DFT results

crystal & space group & case & theory & remark & electron affinity [eV] \\
\hline
K2HOBr(010) surface & P21/m & 8.4 Å film & DFT-r2SCAN & - & 1.11 \\
FrCdI3 & C2/m & (001) surface, 12.2 Å film & DFT-PBEsol & - & 2.90 \\
VScO3(11-20) surface & R-3 & 5.1 Å film & DFT-HSE06 & doubtful & 4.01 \\
NaRbS(100) surface & P4/nmm & 11.6 Å film & sX-LDA & - & 1.92 \\
Hg2SeTe(110) surface & Pmn21 & 12.0 Å film & DFT-HSE06 & - & 4.05 \\
Ca2B2SiO7(100) surface & P-421m & 7.1 Å film & DFT-HSE06 & - & 1.01 \\
CuSO4 & P-42c & (101) surface, 7.9 Å film & DFT-PBEsol & - & 6.88 \\
TlLi2AsS4(100) surface & I-42m & 16.5 Å film & DFT-r2SCAN & - & 4.39 \\